Simulation summary

At the DFT (r2SCAN) level, orthorhombic Cr-Pt compound CrPt₅ (#65) shows a formation energy of -0.24 eV/atom.